Relaxed structures from a DFT study of a Si dangling bond (backed by two Si and one Ge, a model of the Pb1 centre) near the interface of SiO2 on Si0.75Ge0.25(001) strained to Si

They can include metastable forms and reference structures, such as a clean host or a free molecule. Learned potentials proposed many of the starting structures, and made any amorphous part.

A reaction's end (Ge20H7O69SSi113, net moment 1 μB), relaxed in r2SCAN:
210
Lattice="10.8886 0 0 0 10.8886 0 0.5327 0.1803 30.2467" pbc="T T T"
O 2.799 8.23 0.124
O 8.31 2.739 0.234
Si 1.644 7.131 0.569
Si 3.925 9.351 0.596
Si 1.285 1.328 0.711
Si 4.426 4.112 0.663
Si 7.452 7.413 0.733
Si 9.148 9.132 0.728
Si 7.25 1.589 0.766
Si 9.428 3.812 0.81
Si 2.807 5.439 1.812
Si 2.828 0.074 1.95
Si 8.312 5.558 1.942
Si 5.572 8.237 1.906
Si 0.093 8.231 1.952
Si 5.691 2.781 2.079
Si 8.297 10.875 2.082
Si 10.921 2.65 2.16
Si 4.193 6.809 3.222
Si 4.204 1.426 3.321
Si 1.49 4.11 3.293
Si 1.463 9.592 3.318
Si 6.999 4.191 3.387
Si 9.688 6.838 3.353
Si 6.839 9.582 3.378
Si 9.605 1.315 3.502
Si 2.859 8.205 4.619
Si 2.858 2.795 4.685
Ge 0.126 5.444 4.734
Ge 5.517 5.485 4.715
Si 8.279 8.219 4.681
Ge 5.497 0.045 4.77
Si 8.302 2.791 4.761
Ge 0.116 10.857 4.817
Ge 1.501 1.436 6.128
Ge 6.911 1.447 6.145
Si 4.17 4.119 6.124
Ge 1.518 6.875 6.093
Ge 6.923 6.878 6.117
Si 4.134 9.529 6.112
Si 9.647 4.096 6.154
Si 9.589 9.516 6.156
Si 5.523 2.793 7.512
Si 10.991 2.764 7.533
Si 2.844 5.487 7.503
Si 8.28 5.464 7.487
Si 5.519 8.228 7.5
Si 10.982 8.19 7.491
Si 2.824 10.908 7.499
Si 8.269 10.924 7.511
Si 4.161 1.419 8.835
Si 9.627 6.83 8.839
Si 1.447 9.553 8.848
Si 9.606 1.408 8.883
Si 1.484 4.119 8.858
Si 6.92 4.119 8.861
Si 4.172 6.868 8.876
Si 6.888 9.577 8.857
Ge 5.498 0.062 10.236
Si 2.846 2.779 10.219
Ge 10.971 5.45 10.24
Ge 5.538 5.472 10.245
Si 2.813 8.241 10.237
Si 8.27 8.203 10.169
Si 8.262 2.781 10.258
Ge 10.959 10.894 10.254
Ge 1.488 1.42 11.623
Si 4.175 4.104 11.641
Ge 1.467 6.851 11.645
Ge 6.944 6.874 11.632
Si 9.556 9.512 11.605
Si 4.122 9.615 11.639
Ge 6.86 1.451 11.679
Si 9.614 4.106 11.661
Si 5.528 8.279 12.926
Si 10.989 2.751 12.999
Si 2.867 5.471 13.009
Si 8.286 5.478 13.04
Si 10.891 8.168 12.988
Si 8.198 10.858 12.963
Si 5.477 2.815 13.114
Si 2.807 10.963 13.08
Si 9.586 1.322 14.237
Si 1.502 4.089 14.342
Si 4.239 6.926 14.283
Si 1.362 9.529 14.287
Si 6.915 4.177 14.427
Si 6.829 9.559 14.383
Si 4.118 1.461 14.523
Si 9.579 6.85 14.453
Si 8.284 2.687 15.624
Si 2.793 8.229 15.578
Si 10.83 10.789 15.635
Ge 11.023 5.441 15.735
Ge 5.703 5.763 15.765
Si 8.18 8.233 15.783
Ge 5.507 10.937 15.848
Si 2.946 3.024 15.901
O 0.923 0.863 16.516
Si 9.963 3.654 16.877
Si 4.134 4.665 17.022
Si 1.759 6.679 16.956
Si 7.2 1.207 17.078
Si 3.901 9.635 17.059
Si 9.296 9.78 17.078
O 2.217 2.715 17.384
Ge 6.828 7.179 17.449
Si 0.713 2.104 17.544
O 2.963 5.715 17.537
O 8.28 10.973 17.597
H 2.953 10.565 17.731
O 0.992 7.476 18.151
O 4.944 4.09 18.32
O 6.657 2.045 18.367
H 0.479 4.8 18.411
O 9.824 9.05 18.454
Si 5.239 8.542 18.591
O 0.344 1.474 18.979
Si 6.237 3.45 19.047
O 9.517 6.445 18.966
Si 10.551 7.711 19.033
O 7.529 4.454 19.058
Si 7.962 6.023 19.275
O 5.89 9.778 19.474
S 1.114 4.734 19.596
O 4.61 7.497 19.703
H 10.837 4.614 20.241
Si 10.913 1.145 20.515
O 5.781 3.154 20.555
O 11.004 7.993 20.557
O 9.302 1.017 20.767
O 7.801 6.302 20.888
O 0.679 10.59 20.874
O 4.725 0.767 21.042
Si 5.601 10.307 20.986
O 3.251 2.87 21.341
Si 4.473 7.575 21.323
O 0.633 2.292 21.459
Si 4.755 2.323 21.483
Si 10.933 9.263 21.551
O 3.005 7.004 21.718
O 4.76 9.129 21.741
O 7.025 10.66 21.653
O 9.364 9.528 21.875
Si 8.587 10.946 21.876
O 5.568 6.675 22.089
Si 1.865 3.051 22.168
O 1.54 4.663 22.221
Si 7.062 6.13 22.333
O 7.041 4.582 22.831
Si 2.413 5.914 22.768
O 0.841 8.971 22.915
O 5.325 2.525 22.988
O 8.796 0.767 23.303
O 3.697 5.213 23.447
O 7.753 6.999 23.523
O 1.972 2.387 23.631
Si 6.326 3.5 23.811
O 1.548 6.665 23.902
Si 0.733 8.024 24.216
H 2.401 2.903 24.322
O 10.091 7.646 24.49
O 7.387 2.568 24.586
Si 8.172 1.166 24.725
Si 8.604 7.218 24.889
O 5.509 4.289 24.971
Si 4.098 5.064 24.992
O 7.186 10.845 25.202
O 1.341 8.769 25.495
O 2.893 4.173 25.627
O 4.202 6.524 25.649
O 9.412 1.405 25.735
O 8.66 5.815 25.716
O 8 8.399 25.838
O 5.474 8.842 26.008
H 2.918 10.636 26.144
Si 6.922 9.569 26.171
O 0.794 2.744 26.413
Si 4.588 7.673 26.716
Si 2.179 9.487 26.674
Si 10.191 2.254 26.861
Si 2.08 3.588 26.898
O 9.344 3.611 27.165
Si 8.957 5.191 27.182
O 3.239 8.383 27.264
O 3.119 2.614 27.658
O 5.256 4.21 27.692
O 6.977 10.185 27.68
O 1.67 4.832 27.832
O 10.192 6.035 27.847
O 1.139 10.007 27.804
O 5.423 1.487 27.946
O 5.43 6.895 27.875
O 10.377 1.234 28.112
O 7.612 5.36 28.06
Si 4.593 2.837 28.279
Si 6.039 5.474 28.377
Si 6.173 0.257 28.71
Si 0.57 5.572 28.756
Si 11.046 10.809 28.805
O 9.931 9.785 29.399
O 1.336 6.793 29.49
H 7.714 7.356 29.543
O 5.081 10.235 29.495
O 7.215 0.952 29.719
O 10.886 4.499 29.811
O 4.474 3.101 29.872
H 2.338 2.466 29.979
O 5.817 5.36 29.984
O 0.965 0.385 30.121

A reaction's end (Ge20H7O69SSi113, net moment 1 μB), relaxed in r2SCAN:
210
Lattice="10.8886 0 0 0 10.8886 0 0.5327 0.1803 30.2467" pbc="T T T"
O 2.812 8.225 0.129
O 8.328 2.737 0.229
Si 4.412 4.128 0.639
Si 1.653 7.131 0.571
Si 3.935 9.345 0.607
Si 1.291 1.316 0.698
Si 7.458 7.409 0.735
Si 9.153 9.129 0.728
Si 7.257 1.592 0.751
Si 9.442 3.81 0.814
Si 2.811 5.44 1.818
Si 2.836 0.073 1.949
Si 8.325 5.557 1.944
Si 5.584 8.233 1.915
Si 0.103 8.235 1.951
Si 5.697 2.796 2.051
Si 8.302 10.877 2.074
Si 0.049 2.642 2.156
Si 4.205 6.805 3.228
Si 4.221 1.434 3.308
Si 1.502 4.104 3.294
Si 1.476 9.591 3.321
Si 7.01 4.188 3.381
Si 9.703 6.839 3.352
Si 6.855 9.582 3.38
Si 9.618 1.31 3.496
Si 2.877 8.206 4.623
Si 2.88 2.796 4.684
Ge 0.144 5.447 4.732
Ge 5.537 5.484 4.717
Si 8.3 8.222 4.683
Ge 5.516 0.054 4.764
Si 8.32 2.791 4.755
Ge 0.131 10.86 4.819
Ge 1.523 1.438 6.127
Ge 6.935 1.447 6.145
Si 4.194 4.116 6.127
Si 9.669 4.097 6.149
Ge 1.54 6.873 6.096
Ge 6.947 6.878 6.118
Si 4.159 9.535 6.109
Si 9.613 9.515 6.162
Si 0.133 2.776 7.532
Si 5.553 2.794 7.515
Si 2.872 5.489 7.507
Si 8.309 5.466 7.486
Si 5.547 8.235 7.499
Si 11.01 8.191 7.498
Si 2.848 10.909 7.498
Si 8.297 10.927 7.514
Si 4.188 1.419 8.833
Si 9.658 6.826 8.845
Si 9.643 1.416 8.878
Si 1.517 4.126 8.87
Si 6.954 4.122 8.862
Si 4.204 6.872 8.876
Si 1.482 9.553 8.854
Si 6.92 9.578 8.862
Ge 5.523 0.062 10.235
Si 2.888 2.783 10.226
Ge 5.578 5.482 10.244
Si 2.853 8.241 10.247
Si 8.303 8.199 10.176
Ge 11 10.908 10.25
Si 8.304 2.789 10.256
Ge 11.012 5.465 10.258
Ge 1.539 1.417 11.63
Si 4.223 4.116 11.642
Ge 6.974 6.878 11.648
Si 9.598 9.521 11.591
Ge 6.89 1.459 11.661
Si 9.659 4.108 11.668
Ge 1.509 6.869 11.675
Si 4.168 9.607 11.654
Si 8.205 10.838 12.927
Si 11.036 2.745 13.001
Si 2.917 5.47 13.024
Si 8.337 5.489 13.045
Si 10.949 8.23 13.008
Si 5.562 8.273 12.966
Si 5.542 2.833 13.111
Si 2.864 10.96 13.093
Si 9.607 1.28 14.169
Si 1.569 4.071 14.345
Si 4.272 6.918 14.331
Si 6.988 4.181 14.447
Si 9.636 6.886 14.429
Si 1.426 9.566 14.357
Si 6.886 9.557 14.409
Si 4.203 1.458 14.506
Si 8.384 2.641 15.585
Ge 11.111 5.495 15.669
Si 2.823 8.217 15.652
Si 10.87 10.879 15.657
Ge 5.765 5.759 15.805
Si 8.268 8.256 15.811
Si 3.023 2.98 15.889
Ge 5.582 10.959 15.87
O 0.784 1.201 16.389
Si 9.972 3.832 16.86
Si 4.182 4.633 17.029
Si 1.788 6.64 17.036
Si 7.297 1.226 17.102
Si 3.952 9.666 17.066
Si 9.396 9.805 17.121
O 2.389 2.593 17.393
Ge 6.888 7.207 17.477
O 3 5.659 17.557
O 8.339 10.963 17.643
Si 0.814 2.21 17.694
H 2.983 10.602 17.707
H 9.05 4.446 17.807
O 4.971 4.054 18.336
O 1.044 7.312 18.32
O 6.795 2.109 18.377
O 9.937 9.031 18.471
Si 5.274 8.566 18.606
O 11.22 1.198 18.878
S 0.704 4.154 18.938
Si 6.254 3.45 19.102
O 9.523 6.459 19.125
Si 10.59 7.69 19.128
O 7.463 4.529 19.264
Si 7.949 6.088 19.385
O 5.909 9.797 19.507
H 10.481 3.908 19.646
O 4.638 7.51 19.706
Si 10.902 1.071 20.455
O 5.755 3.063 20.57
O 9.293 0.966 20.723
O 11.021 8.002 20.654
O 7.76 6.433 20.979
Si 5.602 10.301 21.022
O 0.699 10.585 20.968
O 4.669 0.719 21.098
O 0.591 2.33 21.265
O 3.203 2.841 21.29
Si 4.46 7.575 21.323
Si 4.695 2.286 21.494
Si 10.933 9.273 21.646
O 2.958 7.085 21.684
O 7.017 10.683 21.685
O 4.803 9.101 21.778
O 1.503 4.759 21.855
Si 8.579 10.968 21.89
Si 1.774 3.145 21.995
O 9.361 9.552 21.953
O 5.471 6.598 22.11
Si 6.988 6.129 22.381
Si 2.314 5.931 22.625
O 7.015 4.558 22.808
O 5.239 2.531 23.002
O 0.826 9.003 23.024
O 8.771 0.869 23.278
O 3.535 5.173 23.368
O 1.72 2.622 23.517
O 7.597 6.984 23.619
Si 6.26 3.507 23.8
O 1.394 6.581 23.777
H 2.178 3.118 24.204
Si 0.653 7.942 24.226
O 9.991 7.615 24.425
O 7.291 2.573 24.616
Si 8.134 1.197 24.717
O 5.431 4.365 24.9
Si 3.998 5.1 24.905
Si 8.534 7.199 24.923
O 7.196 10.83 25.169
O 4.106 6.575 25.541
O 2.837 4.198 25.596
O 1.257 8.531 25.586
O 9.371 1.439 25.729
O 8.638 5.799 25.747
O 7.989 8.391 25.889
O 5.462 8.846 25.952
H 2.772 10.529 25.964
Si 6.906 9.572 26.157
O 0.775 2.74 26.407
Si 4.567 7.673 26.641
Si 2.118 9.405 26.642
Si 10.175 2.254 26.863
Si 2.062 3.592 26.878
O 9.342 3.609 27.201
Si 8.951 5.186 27.213
O 3.254 8.398 27.256
O 3.113 2.622 27.624
O 5.276 4.182 27.658
O 6.95 10.191 27.66
O 1.661 4.831 27.824
O 5.423 6.859 27.762
O 1.129 9.989 27.784
O 5.396 1.473 27.946
O 10.186 6.038 27.866
O 10.368 1.212 28.095
O 7.61 5.356 28.094
Si 4.582 2.834 28.259
Si 6.024 5.466 28.339
Si 6.167 0.258 28.708
Si 0.576 5.574 28.76
Si 11.044 10.795 28.792
O 9.933 9.773 29.395
O 1.35 6.793 29.488
H 7.71 7.358 29.546
O 5.097 10.231 29.512
O 7.223 0.964 29.697
O 10.905 4.5 29.822
O 4.457 3.116 29.851
O 5.757 5.395 29.942
H 2.343 2.451 29.964
O 0.973 0.376 30.1

A reaction's end (Ge20H7O69SSi113, net moment 1 μB), relaxed in r2SCAN:
210
Lattice="10.8886 0 0 0 10.8886 0 0.5327 0.1803 30.2467" pbc="T T T"
O 2.796 8.23 0.126
O 8.307 2.739 0.234
Si 1.641 7.13 0.57
Si 3.922 9.351 0.597
Si 1.281 1.326 0.71
Si 4.422 4.112 0.663
Si 7.448 7.413 0.733
Si 9.144 9.132 0.729
Si 7.246 1.589 0.766
Si 9.425 3.812 0.81
Si 2.804 5.438 1.813
Si 8.309 5.558 1.943
Si 5.569 8.236 1.907
Si 2.824 0.074 1.95
Si 0.09 8.231 1.952
Si 5.687 2.78 2.078
Si 8.294 10.875 2.082
Si 10.918 2.649 2.159
Si 4.189 6.809 3.223
Si 4.2 1.426 3.322
Si 1.486 4.109 3.293
Si 1.459 9.592 3.318
Si 6.996 4.191 3.387
Si 9.684 6.838 3.354
Si 6.836 9.582 3.379
Si 9.602 1.315 3.501
Si 2.855 8.205 4.62
Si 2.854 2.795 4.686
Ge 0.122 5.444 4.735
Ge 5.514 5.485 4.715
Si 8.276 8.219 4.682
Ge 5.494 0.045 4.771
Si 8.299 2.791 4.761
Ge 0.112 10.857 4.817
Ge 1.497 1.436 6.129
Ge 6.908 1.448 6.145
Si 4.166 4.119 6.125
Ge 1.515 6.875 6.094
Ge 6.919 6.878 6.118
Si 4.131 9.53 6.113
Si 9.643 4.096 6.155
Si 9.586 9.516 6.157
Si 5.52 2.794 7.513
Si 10.987 2.764 7.534
Si 2.841 5.488 7.504
Si 8.276 5.464 7.488
Si 5.515 8.228 7.501
Si 10.979 8.191 7.492
Si 2.821 10.908 7.5
Si 8.266 10.925 7.512
Si 4.158 1.419 8.835
Si 9.624 6.83 8.839
Si 9.602 1.409 8.886
Si 1.481 4.119 8.857
Si 6.917 4.119 8.862
Si 4.169 6.87 8.879
Si 1.444 9.554 8.85
Si 6.884 9.577 8.857
Ge 5.495 0.063 10.236
Si 2.843 2.78 10.219
Ge 5.535 5.472 10.248
Ge 10.969 5.45 10.24
Si 2.81 8.243 10.241
Si 8.266 8.202 10.169
Si 8.258 2.783 10.261
Ge 10.956 10.895 10.257
Ge 1.486 1.423 11.625
Si 4.169 4.104 11.643
Ge 1.464 6.851 11.647
Ge 6.943 6.874 11.634
Si 9.552 9.511 11.605
Si 4.12 9.617 11.642
Ge 6.853 1.452 11.681
Si 9.613 4.107 11.662
Si 5.525 8.278 12.928
Si 10.988 2.754 13.002
Si 2.862 5.471 13.013
Si 8.288 5.48 13.041
Si 10.887 8.167 12.99
Si 8.194 10.857 12.96
Si 2.805 0.079 13.084
Si 5.468 2.815 13.116
Si 9.582 1.32 14.231
Si 4.237 6.925 14.286
Si 1.359 9.53 14.285
Si 1.496 4.095 14.35
Si 6.914 4.175 14.42
Si 6.827 9.56 14.383
Si 4.11 1.467 14.535
Si 9.58 6.85 14.46
Si 8.278 2.683 15.613
Si 2.788 8.23 15.577
Si 10.833 10.796 15.631
Ge 11.017 5.439 15.753
Ge 5.712 5.763 15.762
Si 8.181 8.239 15.783
Ge 5.503 10.936 15.847
Si 2.933 3.033 15.916
O 0.93 0.884 16.495
Si 9.936 3.653 16.887
Si 4.142 4.673 17.022
Si 1.765 6.686 16.968
Si 7.198 1.206 17.072
Si 3.898 9.634 17.058
Si 9.302 9.787 17.078
O 2.19 2.746 17.403
Si 0.691 2.107 17.54
O 2.989 5.74 17.539
Ge 6.832 7.182 17.45
O 8.281 10.976 17.597
H 2.951 10.565 17.731
O 1.006 7.478 18.172
O 4.934 4.092 18.331
H 0.742 4.849 18.303
O 6.65 2.048 18.356
O 9.832 9.053 18.451
Si 5.239 8.543 18.588
O 9.519 6.446 18.948
O 0.352 1.45 18.971
Si 6.238 3.45 19.043
Si 10.553 7.713 19.037
O 7.525 4.456 19.05
Si 7.968 6.02 19.273
O 5.884 9.783 19.473
H 2.043 4.316 19.606
S 0.768 4.734 19.637
O 4.612 7.497 19.701
Si 10.917 1.139 20.509
O 5.791 3.146 20.553
O 10.986 7.99 20.566
O 9.307 1.021 20.767
O 7.804 6.303 20.883
O 0.675 10.58 20.869
O 4.717 0.766 21.048
Si 5.599 10.309 20.986
O 3.254 2.883 21.314
Si 4.475 7.574 21.32
O 0.665 2.267 21.457
Si 4.757 2.324 21.478
Si 10.925 9.262 21.556
O 7.024 10.67 21.646
O 3.005 7 21.708
O 4.764 9.127 21.741
O 9.359 9.536 21.886
Si 8.585 10.956 21.876
O 5.569 6.671 22.084
Si 1.877 3.042 22.171
O 1.555 4.652 22.199
Si 7.065 6.128 22.329
O 7.04 4.581 22.829
Si 2.408 5.912 22.758
O 0.837 8.973 22.919
O 5.311 2.536 22.987
O 8.787 0.782 23.301
O 3.692 5.22 23.447
O 7.752 6.998 23.521
O 2.011 2.383 23.631
Si 6.319 3.505 23.812
O 1.531 6.656 23.885
Si 0.729 8.019 24.213
H 2.417 2.912 24.327
O 10.086 7.652 24.493
O 7.37 2.568 24.592
Si 8.162 1.169 24.726
Si 8.6 7.218 24.888
O 5.505 4.301 24.97
Si 4.091 5.07 24.992
O 7.182 10.843 25.198
O 1.347 8.75 25.495
O 2.889 4.172 25.624
O 9.403 1.408 25.736
O 8.659 5.814 25.715
O 4.186 6.528 25.654
O 7.992 8.396 25.838
O 5.468 8.842 26.008
H 2.908 10.633 26.137
Si 6.917 9.569 26.17
O 0.79 2.742 26.409
Si 4.582 7.676 26.72
Si 2.174 9.483 26.672
Si 10.187 2.255 26.861
Si 2.075 3.587 26.896
O 9.343 3.613 27.167
Si 8.954 5.192 27.182
O 3.238 8.389 27.273
O 3.114 2.614 27.658
O 5.251 4.209 27.691
O 6.973 10.186 27.678
O 1.663 4.832 27.828
O 10.187 6.038 27.849
O 1.129 10.006 27.796
O 5.417 1.486 27.947
O 5.426 6.894 27.875
O 10.373 1.234 28.112
O 7.608 5.361 28.058
Si 4.589 2.836 28.279
Si 6.035 5.473 28.376
Si 6.169 0.256 28.71
Si 0.566 5.572 28.756
Si 11.042 10.809 28.803
O 9.927 9.786 29.399
O 1.335 6.791 29.49
H 7.707 7.357 29.543
O 5.08 10.234 29.496
O 7.212 0.953 29.718
O 10.883 4.499 29.811
O 4.47 3.1 29.873
H 2.334 2.466 29.979
O 5.814 5.359 29.983
O 0.966 0.383 30.116

A reaction's end (Ge20H7O69SSi113, net moment 1 μB), relaxed in r2SCAN:
210
Lattice="10.8886 0 0 0 10.8886 0 0.5327 0.1803 30.2467" pbc="T T T"
O 2.8 8.23 0.121
O 8.315 2.74 0.228
Si 4.409 4.126 0.65
Si 1.64 7.134 0.563
Si 3.926 9.35 0.591
Si 1.281 1.328 0.7
Si 7.447 7.416 0.73
Si 9.144 9.135 0.721
Si 7.247 1.594 0.755
Si 9.429 3.815 0.806
Si 2.797 5.442 1.813
Si 2.826 0.076 1.94
Si 8.31 5.561 1.938
Si 0.09 8.235 1.946
Si 5.57 8.237 1.907
Si 5.686 2.791 2.061
Si 8.291 10.878 2.075
Si 10.922 2.65 2.155
Si 4.189 6.81 3.221
Si 4.204 1.432 3.31
Si 1.486 4.11 3.294
Si 9.686 6.84 3.349
Si 1.462 9.594 3.311
Si 6.996 4.193 3.379
Si 6.838 9.584 3.377
Si 9.603 1.316 3.495
Si 2.857 8.208 4.617
Si 2.859 2.795 4.683
Ge 0.122 5.446 4.734
Ge 5.516 5.486 4.712
Si 8.279 8.222 4.68
Ge 5.495 0.051 4.765
Si 8.3 2.793 4.754
Ge 0.114 10.858 4.811
Ge 1.502 1.434 6.124
Ge 6.912 1.45 6.142
Si 4.171 4.119 6.123
Ge 1.517 6.876 6.092
Ge 6.922 6.879 6.115
Si 4.134 9.533 6.109
Si 9.643 4.096 6.153
Si 9.591 9.517 6.156
Si 5.527 2.796 7.513
Si 10.992 2.762 7.527
Si 2.845 5.489 7.502
Si 8.278 5.466 7.488
Si 5.519 8.23 7.498
Si 10.984 8.192 7.494
Si 2.823 10.906 7.5
Si 8.271 10.927 7.509
Si 4.163 1.42 8.83
Si 9.628 6.831 8.84
Si 9.614 1.407 8.884
Si 1.484 4.117 8.853
Si 6.921 4.122 8.867
Si 4.173 6.87 8.877
Si 1.451 9.549 8.857
Si 6.89 9.579 8.853
Ge 5.497 0.061 10.231
Si 2.85 2.781 10.215
Ge 10.975 5.448 10.237
Si 8.27 8.206 10.169
Si 8.276 2.787 10.257
Ge 5.536 5.476 10.253
Si 2.816 8.234 10.251
Ge 10.964 10.891 10.262
Ge 1.502 1.419 11.623
Si 4.167 4.109 11.645
Ge 6.945 6.882 11.636
Si 9.561 9.503 11.613
Si 4.132 9.612 11.646
Ge 6.866 1.455 11.661
Si 9.626 4.111 11.67
Ge 1.47 6.832 11.658
Si 5.534 8.281 12.947
Si 8.19 10.858 12.95
Si 11.016 2.759 13.001
Si 2.861 5.455 13.044
Si 8.294 5.492 13.041
Si 10.891 8.145 12.998
Si 5.494 2.822 13.093
Si 2.817 10.959 13.084
Si 9.593 1.328 14.2
Si 4.234 6.931 14.302
Si 1.372 9.507 14.28
Si 1.512 4.065 14.401
Si 6.919 4.195 14.417
Si 6.846 9.568 14.397
Si 4.161 1.461 14.501
Si 9.577 6.839 14.487
Si 8.268 2.666 15.537
Si 2.793 8.233 15.609
Si 10.832 10.795 15.585
Ge 11.03 5.431 15.768
Ge 5.711 5.774 15.778
Si 8.204 8.263 15.81
Si 3.022 2.988 15.917
Ge 5.537 10.96 15.858
O 0.961 0.935 16.345
Si 4.141 4.678 17.039
Si 1.754 6.68 16.988
Si 3.894 9.68 17.05
Si 7.238 1.256 17.071
Si 9.333 9.828 17.096
O 2.425 2.528 17.431
Ge 6.804 7.23 17.448
Si 10.476 3.9 17.494
O 8.313 0.134 17.601
Si 0.884 1.994 17.556
O 2.962 5.711 17.555
H 2.938 10.609 17.707
H 9.061 3.717 17.842
O 0.996 7.465 18.2
O 6.705 2.123 18.343
O 4.915 4.102 18.357
O 9.879 9.117 18.474
Si 5.213 8.584 18.585
O 0.5 1.214 18.917
O 9.449 6.538 18.95
Si 6.229 3.488 19.065
O 7.46 4.552 19.118
Si 10.547 7.746 19.054
H 1.657 4.001 19.184
S 0.462 4.594 19.349
Si 7.908 6.114 19.309
O 5.881 9.812 19.463
O 4.599 7.535 19.703
Si 10.992 1.066 20.473
O 5.809 3.127 20.565
O 10.976 7.981 20.594
O 9.375 0.97 20.703
O 7.79 6.396 20.922
Si 5.625 10.324 20.985
O 0.74 10.544 20.957
O 4.722 0.763 21.073
O 0.697 2.28 21.33
O 3.269 2.89 21.28
Si 4.474 7.601 21.325
Si 4.759 2.326 21.484
Si 10.942 9.237 21.612
O 7.064 10.693 21.604
O 2.991 7.076 21.723
O 4.82 9.136 21.759
O 9.383 9.549 21.94
Si 8.622 10.975 21.85
O 1.564 4.721 21.999
Si 1.861 3.109 22.063
O 5.527 6.645 22.082
Si 7.035 6.147 22.348
Si 2.388 5.923 22.696
O 7.042 4.589 22.816
O 5.299 2.549 22.995
O 0.84 8.929 22.975
O 8.783 0.867 23.247
O 3.645 5.194 23.403
O 1.899 2.521 23.56
O 7.676 7.012 23.566
Si 6.312 3.523 23.807
O 1.492 6.583 23.864
Si 0.703 7.94 24.239
H 2.316 3.043 24.254
O 10.054 7.58 24.475
O 7.352 2.586 24.605
Si 8.169 1.196 24.694
O 5.491 4.344 24.942
Si 4.065 5.093 24.948
Si 8.565 7.204 24.909
O 7.216 10.841 25.157
O 2.881 4.197 25.612
O 4.164 6.564 25.588
O 1.301 8.622 25.557
O 9.415 1.422 25.701
O 8.608 5.802 25.738
O 8.012 8.406 25.859
O 5.485 8.854 25.968
H 2.834 10.58 26.039
Si 6.93 9.584 26.147
O 0.791 2.753 26.394
Si 4.597 7.684 26.673
Si 2.155 9.44 26.66
Si 10.193 2.253 26.841
Si 2.076 3.598 26.88
O 9.342 3.602 27.168
Si 8.946 5.178 27.196
O 3.27 8.402 27.264
O 3.115 2.621 27.638
O 5.263 4.202 27.675
O 6.971 10.209 27.651
O 1.666 4.835 27.824
O 10.186 6.031 27.84
O 5.45 6.883 27.807
O 1.145 9.992 27.801
O 5.406 1.485 27.945
O 10.38 1.218 28.08
O 7.617 5.338 28.099
Si 4.585 2.84 28.268
Si 6.035 5.471 28.36
Si 6.17 0.261 28.7
Si 0.568 5.574 28.749
Si 11.046 10.802 28.791
O 9.928 9.784 29.39
O 1.334 6.797 29.482
H 7.702 7.364 29.54
O 5.095 10.226 29.492
O 7.216 0.96 29.705
O 10.888 4.503 29.809
O 4.46 3.113 29.86
H 2.332 2.465 29.967
O 5.773 5.388 29.963
O 0.959 0.389 30.107
